Calculated properties

r²SCAN+rVV10 gives the reaction Si-CH3 + H2 → Si-H + CH4 of one molecule with one Si-CH3 bond in porous organosilicate glass (SiCOH) with two methyl groups to three Si (modelled as Si27C18O45H54) (at one 1.83 Å bond picked for a low product, with the attacked Si bonded to 3 O and 1 C, and the leaving C to 3 H and 1 Si at angles of 110°, 110° and 111° to the bond, before the molecule comes) (remark: the glass is a bond-switching model) a net atomic charge on the attacked Si (Bader) of 3.16 e and a Bader charge of the leaving carbon of -0.78 e.

r²SCAN+rVV10 predicts that the reaction Si-H + CH3OH → Si-OCH3 + H2 of one molecule with one Si-H bond in a-SiCN:H (39 at.% H, Si36N22C28H54) (at one 1.5 Å bond picked for a low transition state, with the attacked Si bonded to 2 H, 1 N and 1 C, and the leaving H to 1 Si, with the molecule beside it, before it reacts) (remark: the glass is a bond-switching model) has a net atomic charge on the attacked Si (Bader) of 2.80 e, a Bader charge of the leaving hydrogen of -0.67 e, a Bader charge of the oxygen from the molecule of -1.18 e and a Bader charge q(H) of the transferred atom of 0.61 e.

r²SCAN+rVV10 predicts that the reaction Si-C + HF → Si-F + H-C of one molecule with one Si-C bond in hydrogenated amorphous silicon carbide (a-SiC:H, 42 at.% H, Si40C44H60 cell) (at one 1.91 Å bond picked for a low product, with the attacked Si bonded to 1 H and 3 C, and the leaving C to 1 H and 3 Si at angles of 101°, 103° and 131° to the bond, in the product) (remark: the glass is a bond-switching model) has a net atomic charge on the attacked Si (Bader) of 2.88 e, a Bader charge of the leaving carbon of -1.45 e, a Bader charge of the fluorine from the molecule of -0.87 e and a Bader charge q(H) of the transferred atom of 0.03 e.

r²SCAN+rVV10 predicts that the reaction Si-O + NH3 → Si-NH2 + H-O of one molecule with one Si-O bond in SiO2 glass (at one 1.65 Å bond picked for a low transition state and for a low product, with the attacked Si bonded to 4 O, and the leaving O to 2 Si at an angle of 157° to the bond, at the transition state) (remark: a learned potential made the glass) has a net atomic charge on the attacked Si (Bader) of 3.23 e, a Bader charge of the leaving oxygen of -1.56 e, a Bader charge of the nitrogen from the molecule of -1.50 e and a Bader charge q(H) of the transferred atom of 0.56 e.

r²SCAN+rVV10 gives the reaction Si-C + HF → Si-F + H-C of one molecule with one Si-C bond in amorphous SiOCN with 11% H (modelled as Si40O40N18C10H14) (at one 1.88 Å bond picked as typical, with the attacked Si bonded to 2 O, 1 N and 1 C, and the leaving C to 2 H and 2 Si at angles of 106°, 106° and 129° to the bond, at the transition state) (remark: the glass is a bond-switching model) a net atomic charge on the attacked Si (Bader) of 3.12 e, a Bader charge of the leaving carbon of -1.36 e, a Bader charge of the fluorine from the molecule of -0.79 e and a Bader charge q(H) of the transferred atom of 0.46 e.

r²SCAN+rVV10 gives the reaction Si-O + HF → Si-F + H-O of one molecule with one Si-O bond in organosilicate glass (SiCOH) with 25% of its bridges as Si-CH2-Si (Si32C16O48H32 model) (host alone without the guest molecule, one representative 1.63 Å bond in a 144° Si–O–Si linkage, with 4 O ligands on the Si to be attacked and 2 Si on the leaving O) (remark: the glass is a bond-switching model) a net atomic charge on the attacked Si (Bader) of 3.28 e and a Bader charge of the leaving oxygen of -1.64 e.

r²SCAN+rVV10 predicts that the reaction Si-N + CH3OH → Si-OCH3 + H-N of one molecule with one Si-N bond in SiN:H (amorphous, H content 20 at.%, model Si44N62H26) (at one 1.76 Å bond picked as typical, with the attacked Si bonded to 4 N, and the leaving N to 1 H and 2 Si at angles of 103° and 121° to the bond, with the molecule beside it, before it reacts) (remark: the glass is a bond-switching model; other bonds change too) has a net atomic charge on the attacked Si (Bader) of 3.08 e, a Bader charge of the leaving nitrogen of -1.91 e, a Bader charge of the oxygen from the molecule of -1.38 e and a Bader charge q(H) of the transferred atom of 0.66 e.